Calculated properties

HSE06 on r2SCAN geometries run on InGaZnO₄ in the amorphous phase, In atom (bonded to 5 O; to 6 O without the defect; 2.45 Å from the defect) at an O vacancy (charge +2; the missing O was bonded to 2 In, 1 Ga and 1 Zn; nearest metals In at 2.3 Å, Zn at 2.4 Å, In at 2.5 Å, Ga at 2.8 Å and Zn at 3.3 Å) (remark: such values missed their lab check, which had only other elements; a learned potential made the glass) finished: quadrupole coupling C_Q of ¹¹⁵In = 252 MHz
r2SCAN with semicore states run on amorphous mixed oxide of indium, gallium and zinc in the atomic proportions 2:1:1, In atom (bonded to 6 O at 2.14 to 2.24 Å), defect-free, quenched sample 2 (remark: such values missed their lab check, which had only other elements; a learned potential made the glass) finished: quadrupole coupling C_Q of ¹¹⁵In = 132 MHz
HSE06 on r2SCAN geometries run on amorphous mixed oxide of indium, gallium and zinc in the atomic proportions 2:3:1, In atom (bonded to 6 O at 2.09 to 2.36 Å), defect-free, quenched sample 2 (remark: such values missed their lab check, which had only other elements; a learned potential made the glass) finished: quadrupole coupling C_Q of ¹¹⁵In = 135 MHz
r2SCAN with semicore states run on amorphous mixed oxide of indium, gallium and zinc in the atomic proportions 10:1:1, In atom (bonded to 6 O at 2.09 to 2.25 Å), defect-free, quenched sample 2 (remark: such values missed their lab check, which had only other elements; a learned potential made the glass) finished: quadrupole coupling C_Q of ¹¹⁵In = 142 MHz
DFT (r2SCAN) run on amorphous mixed oxide of indium, gallium and zinc in the atomic proportions 4:1:1, In atom (bonded to 5 O at 2.09 to 2.24 Å), defect-free, quenched sample 4 (remark: such values missed their lab check, which had only other elements; a learned potential made the glass) finished: quadrupole coupling C_Q of ¹¹⁵In = 184 MHz, field-gradient asymmetry η = 0.38
HSE06 on r2SCAN geometries run on amorphous indium zinc oxide with an atomic In:Zn ratio of 1:1, In atom (with a share of the trapped electrons; neighbours O at 2.10, 2.27 and 2.35 Å; H at 2.28 Å; nearest metal In at 2.92 Å; 1.86 Å from the defect) at an O vacancy holding one H (charge -1; as H on metal; the missing O was bonded to 4 In; nearest metals In at 1.9 Å, In at 2.1 Å, In at 2.3 Å, In at 2.6 Å and Zn at 3.1 Å) (remark: such values missed their lab check, which had only other elements; a learned potential made the glass; it may ionize in a larger cell; metals trap two of the electrons, and in HSE06 such forms are almost never as stable as charge +1) finished: quadrupole coupling C_Q of ¹¹⁵In = -378 MHz, field-gradient asymmetry η = 0.83
HSE06 on r2SCAN geometries run on amorphous indium gallium oxide with an atomic In:Ga ratio of 1:2, In atom (with a share of the trapped electrons; neighbours O at 2.04, 2.11, 2.18 and 2.35 Å; nearest metal In at 2.94 Å; 2.14 Å from the defect) at an O vacancy (charge 0; the missing O was bonded to 4 In; nearest metals In at 1.9 Å, In at 2.1 Å, In at 2.2 Å, Ga at 3.3 Å and In at 3.6 Å) (remark: such values missed their lab check, which had only other elements; a learned potential made the glass) finished: quadrupole coupling C_Q of ¹¹⁵In = -318 MHz, field-gradient asymmetry η = 0.46
HSE06 on r2SCAN geometries run on amorphous indium gallium oxide with an atomic In:Ga ratio of 1:1, In atom (bonded to 6 O at 2.13 to 2.24 Å), defect-free, quenched sample 1 (remark: such values missed their lab check, which had only other elements; a learned potential made the glass) finished: quadrupole coupling C_Q of ¹¹⁵In = -66 MHz
HSE06 on r2SCAN geometries run on amorphous In-Ga-Zn oxide (In:Ga:Zn = 1:1:2), In atom (bonded to 6 O; 3.44 Å from the defect) at interstitial H (charge +1; as a hydroxyl; nearest metals Zn at 2.3 Å, Zn at 2.5 Å, Ga at 2.5 Å, In at 2.9 Å and Ga at 3.0 Å) (remark: such values missed their lab check, which had only other elements; a learned potential made the glass) finished: quadrupole coupling C_Q of ¹¹⁵In = -184 MHz
LAK on r2SCAN geometries run on amorphous mixed oxide of indium, gallium and zinc in the atomic proportions 4:2:3, In atom (bonded to 6 O; 3.87 Å from the defect) at an O vacancy holding one H (charge +1; as H on metal; the missing O was bonded to 3 In; nearest metals In at 2.1 Å, In at 2.2 Å, In at 2.4 Å, In at 3.1 Å and In at 3.2 Å) (remark: such values missed their lab check, which had only other elements; a learned potential made the glass) finished: quadrupole coupling C_Q of ¹¹⁵In = -285 MHz
HSE06 on r2SCAN geometries run on amorphous indium gallium oxide with an atomic In:Ga ratio of 3:1, In atom (bonded to 6 O; 3.92 Å from the defect) at interstitial H (charge -1; as H on metal; nearest metals Ga at 1.5 Å, Ga at 3.0 Å, In at 3.0 Å, Ga at 3.1 Å and Ga at 3.2 Å) (remark: such values missed their lab check, which had only other elements; a learned potential made the glass; usually not the lowest form at this charge; the sign means little, as η is near 1) finished: quadrupole coupling C_Q of ¹¹⁵In = 162 MHz
HSE06 on r2SCAN geometries run on amorphous indium zinc oxide with an atomic In:Zn ratio of 1:3, In atom (bonded to 6 O at 2.16 to 2.34 Å), defect-free, quenched sample 4 (remark: such values missed their lab check, which had only other elements; a learned potential made the glass) finished: quadrupole coupling C_Q of ¹¹⁵In = 133 MHz